Computed values

[rSCAN] cubic CaZrO3 [Pm-3m], at 6 GPa: theoretical smallest direct gap = 4.214 eV